DFT results

compound, system, theory, Si-H distance (bond to the leaving group) [Å], magnitude of the imaginary frequency [cm-1]
second transition state in the aqueous cleavage of the Si-H bond of Si(GeH3)(OH)2-H (a cluster model of SiGe) by water, "3 further explicit waters, in pure water, associative path; at this point: Si-H breaks and H transfer", B3LYP-D4/C-PCM, 1.711, 998